- Ni2GeSi (Pmn2_1), +2% strain applied along the [010] axis: PET-OMat-S (machine-learned potential) mean atomic volume 12.9 Å^3/atom
- tin platinum sulfide (SnPtS4) (C2/m), biaxial ε∥ = +1%, (100) plane: MACE-MPA-0+D3(BJ) (machine-learned potential) mean atomic volume 20.6 Å^3/atom
- Ta2Nb2As4SbP3 (Cm), biaxial ε∥ = -0.5%, (010) plane: SevenNet-l3i5 (machine-learned potential) mean atomic volume 17.9 Å^3/atom
- Fe-Co compound FeCo2 (C2/m): GGA-PBEsol mean atomic volume 10.7 Å^3/atom